Calculated properties

| Formula | Space group | Method | Volume [Å³ per atom] |
|---|---|---|---|
| Zn10Au3PdMg2 | Cm | PET-MAD-S 1.6 (machine-learned potential) | 16 |
| Ti4AuC2As | P-6m2 | PET-OMat-S (machine-learned potential) | 14 |